At the DFT (r2SCAN) level, an extra In atom in amorphous Y2O3 (charge +1, mean over cells) (remark: a learned potential made the glass) shows a Bader charge of In in the initial state of the migration of 0.66 e, a total magnetic moment in the initial state of migration of 0.0 Bohr magnetons, a minimum In–neighbour separation at the beginning of the migration path of 2.15 Å and a strain energy of the glass in the initial state of migration of 1.62 eV.
According to DFT (r2SCAN), In_N in trigonal Nb2N (P-31m, #162) (the lowest of the inequivalent sites) has a Bader charge on In of -0.99 e, an In site moment, m(In) of 0 Bohr magnetons, a defect relaxation volume of 24.7 Å3, a nearest In–Nb separation of 2.55 Å and a nearest In–N separation of 3.17 Å.
According to DFT (r2SCAN), vacancy-mediated In diffusion in cubic NbC (Fm-3m, #225) (on C's site, paired with a vacancy of C) has a QTAIM charge of In in the ground-state configuration of -0.38 e, a m_In, lowest-energy state of 0 Bohr magnetons, a relaxation volume in the lowest-energy state of 17.3 Å3, a shortest In-Nb distance in the lowest-energy state of 2.52 Å and a shortest In-C distance in the lowest-energy state of 3.16 Å.
At the DFT (r2SCAN) level, In_Ta in tetragonal Ta4N5 (I4/m, #87) shows a Bader charge on In of 1.77 e, an In site moment, m(In) of 0 Bohr magnetons, a defect relaxation volume of 5.7 Å3 and a nearest In–N separation of 2.18 Å.
At the r2SCAN on r2SCAN+rVV10 geometries level, an In atom (in CH4InO; bonded to O and C, and to 2 O of the surface) of the adsorbed product of the step O-InMe2* + H2O → O-InMe(OH)* + CH4 (earlier: InMe3 binds at O-H and loses Me as CH4) on hydroxylated (111)-oriented slab of bixbyite In2O3 with 3.4 bridged OH groups per nm² (coverage 0.56 per nm²) (remark: the product may have lower forms) shows an In Bader charge (ground state) of 1.60 e, a Bader charge of In with the core hole (hole charge included) of 2.03 e and a Bader electrons gained by the adsorbate upon core-hole creation (overestimates the charge transfer) of 0.29.
At the DFT (r2SCAN) level, diffusion of interstitial In in cubic Ni3Si (Pm-3m, #221) shows a QTAIM charge of In in the ground-state configuration of 0.63 e, a m_In, lowest-energy state of 0.01 Bohr magnetons, a relaxation volume in the lowest-energy state of 28.8 Å3, a shortest In-Ni distance in the lowest-energy state of 2.54 Å and a shortest In-Si distance in the lowest-energy state of 2.71 Å.
At the DFT (r2SCAN) level, the Cl_Te-In_Cd associate in zinc-blende CdTe (charge 0, atom: In with 3 Te at 3.10 Å and 1 Cl at 3.31 Å, part of the defect) shows a net Bader charge on In in the ground state of 0.49 e.
At the DFT (r2SCAN) level, In migration by the interstitial mechanism in Ta4N3 (I4/mmm) (vacancy-ordered rock-salt structure) shows a Q_B(In, TS) from Bader charge analysis of -0.44 e, a magnetic moment of In at the transition state of 0 Bohr magnetons, a relaxation volume at the saddle point of 28.2 Å3, a minimum In-Ta distance at the transition state of 2.35 Å and a minimum In-N distance at the transition state of 2.67 Å.
According to r2SCAN on r2SCAN+rVV10 geometries, an In atom (bonded to 3 Cl) of intact adsorbed InCl3 on bare TiN(100) (coverage 0.86 per nm²) (remark: partly dissociated, with a bond stretched by over 18%; a charge-transfer final state, so the main line may lie higher) has a Bader charge of In with the core hole (hole charge included) of 1.00 e and a Bader electrons gained by the adsorbate upon core-hole creation (overestimates the charge transfer) of 0.66.
At the DFT (r2SCAN) level, the In_Ga-H_i associate in beta-Ga2O3 (C2/m, #12) (charge +1, on the Ga site with 6 O at 1.94 to 2.07 Å, atom: In with 6 O at 2.06 to 2.26 Å, part of the defect) shows a net Bader charge on In in the ground state of 1.98 e.
According to DFT (r2SCAN), an extra In atom in amorphous Zr2Al2O7 (charge +3, mean over cells' lowest sites) (remark: a learned potential made the glass) has a Bader charge of In of 1.98 e and a total magnetic moment of 0.0 Bohr magnetons.